MACE-MPA-0 (machine-learned potential) run on intermetallic TiW2NbCo8 [No. 156] finished: Voigt–Reuss–Hill shear modulus = 79.70 GPa, E_Hill = 212.3 GPa, C11 = 340.7 GPa, C12 = 159.6 GPa, C13 = 147.1 GPa, C33 = 311.7 GPa
HSE06+D3 run on Ga2ClBr5 [Pm] finished: calculated minimum direct band gap = 4.780 eV